{"formula": "phosphosilicate glass with one P to eight Si (modelled as Si32P4O74)", "case": "reaction P-O + H2 → P-H + H-O of one molecule with one P-O bond, at one 1.58 Å bond picked for a low transition state, with the attacked P bonded to 4 O, and the leaving O to 1 P and 1 Si at an angle of 143° to the bond, in the product", "xc": "r2SCAN+rVV10", "remark": "the glass is a bond-switching model", "interatomic distance from the attacked P center to the leaving-group O [Å]": 3.40, "distance between the attacked P and the attacking H of the molecule [Å]": 1.39, "r(attacking H···transferred H) [Å]": 4.97, "distance between the leaving O and the transferred H [Å]": 0.98}
{"formula": "borophosphosilicate glass with three B and two P to 14 Si (modelled as Si28B6P4O75)", "case": "reaction P-O + H2O → P-OH + H-O of one molecule with one P-O bond, at one 1.57 Å bond picked as typical, with the attacked P bonded to 4 O, and the leaving O to 1 P and 1 Si at an angle of 127° to the bond, with the molecule beside it, before it reacts", "xc": "r2SCAN+rVV10", "remark": "the glass is a bond-switching model; other bonds change too", "interatomic distance from the attacked P center to the leaving-group O [Å]": 1.56, "d(P–O) between the attacked atom and the O from the molecule [Å]": 3.17, "separation between the incoming molecule's O and the transferred H [Å]": 1.03, "distance between the leaving O and the transferred H [Å]": 3.76}